Within ωB97M-V//PBE0-D3(BJ), the gas-phase reaction GeH3(nPr) → GeH2 + C3H8 (remark: not checked against measurements) is found to have a reaction enthalpy ΔH_r at T = 298 K of 125.6 kJ mol⁻¹, a ΔG (298 K, 1 bar) of 81 kJ mol⁻¹, a ΔG (500 K, 1 bar) of 51 kJ mol⁻¹ and a ΔG (700 K, 1 bar) of 21 kJ mol⁻¹.
the gas-phase reaction CH3CCH → CH2CCH + H was studied in r²SCAN+rVV10//PBE0-D3(BJ), where its reaction enthalpy Δ_rH at T = 298 K equals 351.2 kJ mol⁻¹.
InCl3 + HI → InCl2I + HCl (gas-phase protonolysis) was studied in PW6B95-D3(BJ)//ωB97X-D3(BJ), where its enthalpy change of the reaction at 298 K equals -32.5 kJ mol⁻¹.
Within r²SCAN-D4//PBE0-D3(BJ), the gas-phase reaction Al(NEtMe)3 + NH3 → Al(NH2)(NEtMe)2 + HNEtMe (remark: not checked against measurements) is found to have a reaction enthalpy ΔH_r at T = 298 K of -6.2 kJ mol⁻¹.
the gas-phase metathesis [NiCl2(tmeda)] + AlH(CH3)2 → [NiHCl(tmeda)] + Al(CH3)2Cl (tmeda: tetramethylethylenediamine) was studied in ωB97M-V//ωB97X-D3(BJ) (remark: not checked against measurements; a ground state's spin is unsure), where its enthalpy change of the reaction at 298 K equals -4.0 kJ mol⁻¹, its free enthalpy of reaction Δ_rG at 100 °C and 1 bar equals -7.5 kJ mol⁻¹, its free enthalpy of reaction Δ_rG at 200 °C and 1 bar equals -8.5 kJ mol⁻¹, its free enthalpy of reaction Δ_rG at 300 °C and 1 bar equals -9.6 kJ mol⁻¹ and its free enthalpy of reaction Δ_rG at 400 °C and 1 bar equals -10.6 kJ mol⁻¹.
the gas-phase reaction ZnCl(NHMe) → ZnHCl + HN=CH2 was studied in PBE0-D3(BJ) (remark: not checked against measurements), where its reaction enthalpy ΔH_r at T = 298 K equals 114.8 kJ mol⁻¹ and its ΔS of reaction at T = 298 K and p = 1 bar equals 132 J/(mol K).
the gas-phase reaction SiCl4 + H2O → SiCl3(OH) + HCl was studied in PBE0-D3(BJ), where its reaction enthalpy ΔH_r at T = 298 K equals -14.8 kJ mol⁻¹ and its ΔS of reaction at T = 298 K and p = 1 bar equals 18 J/(mol K).
Within r²SCAN+rVV10//PBE0-D3(BJ), the gas-phase reaction WOCl3 → WOCl2 + Cl (remark: a ground state's spin is unsure) is found to have a reaction enthalpy Δ_rH at T = 298 K of 378.7 kJ mol⁻¹.